Simulation summary

## MnGeSe4 in P2/m, spins alternating (001) planes
LDA results
net spin moment: 0.00 μB/atom

## Au2USi2 in #129
LDA (VWN) results
remark: not the ground state
net spin moment: 0.51 μB/atom

## Ni7Pd2Fe2Mn in #25, +3% (001) biaxial strain, out-of-plane dimension fixed
rMS-RPBEl results
net spin moment: 1.31 μB/atom

## Pt7Co in #225, -2% (001) biaxial strain
LDA results
remark: doubtful
net spin moment: 0.43 μB/atom